First-principles data

We ran BLYP on In₂GaSbAs₂ (space group P3m1) and found that its calculated gap between filled and empty levels is 0.000 eV. When the (100) surface of Ni₂GeSi (space group Pmn2₁) (film thickness 5.1 Å) is calculated with DFT-PBE, the work function is 4.50 eV. We ran DFT-PBEsol on F substituting for O in alpha-LiGaO2 (space group R-3m) (1 in 14) and found that its substitution energy is 1.68 eV. When SiGe (space group R3̄m) is calculated with SevenNet-l3i5 (machine-learned potential), the energy of formation is 0.01 eV per atom. When the (010) surface of SnSi₂CGe₂ (space group Cm) (film thickness 7.4 Å) is calculated with DFT-PBE, the mean distance to the nearest neighbour is 2.102 Å, the distance between the film's outermost nuclei is 6.523 Å and the shortest distance between two atoms is 1.794 Å. When the (100) surface of cotunnite-type CaH₂ (film thickness 14.8 Å) is calculated with PBE+D3, the electron affinity is 2.41 eV. When a neutral vacant Ga site in ScGaAlN₃ (space group P3m1) (24-atom supercell, referenced to the pure elements) is calculated with DFT-PBE, the defect formation energy is 5.28 eV. We ran PBE+D3(BJ) on the neutral S self-interstitial in Sn₂S₂SeTe (space group P3m1) (24-atom supercell) and found that its largest shift of a host atom is 0.460 Å. We ran PET-MAD-S 1.6 (machine-learned potential) on CsKPdF₆ (space group F4̄3m) and found that its elastic Debye temperature is 153.8 K. When a neutral Hf vacancy in HfTiSi4 (space group P21/m) (24-atom cell) is calculated with WC, the density of states within about 0.4 eV of the Fermi level is 0.299 states/eV per atom. When the (112̄0) surface of GeSiCSn (space group P3m1) (film thickness 7.5 Å) is calculated with PBE+rVV10L, the ionization potential is 4.59 eV. We ran DFT-PBEsol on the (100) surface of PtNi₃Al₄ (space group Cmmm) (film thickness 8.7 Å) and found that its density of states within about 0.2 eV of the Fermi level is 0.518 states/eV per atom.